DFT results

Calculations on a missing O atom in rutile (titanium dioxide) (total spin moment of 1 μB in the +1 charge state and 2 μB in the 0 charge state) with DD-r2SCAN (remark: depends on the cell's size; such values missed their lab check) yield a lattice relaxation energy in charge state +1, starting from the relaxed structure of charge state 0 of 0.83 eV, an electron–phonon coupling strength (Huang–Rhys factor) in charge state +1, from the geometry of charge state 0 of 18, a ħω_eff, charge state q = +1, along the +1/0 configuration coordinate of 38 meV and a ħω_eff, charge state q = 0, along the +1/0 configuration coordinate of 32 meV. Calculations on an intermediate of the gas-phase ligand exchange MoO2Br2 + TiCl4 → MoO2BrCl + TiBrCl3 (singlet, whose only reacting bonds are the old Mo-Br and the new Mo-Cl, off the path) with ωB97M-V//ωB97X-D3(BJ) (remark: not checked against measurements) yield a relative enthalpy at 298 K (vs. separated reactants) of 5.0 kJ/mol.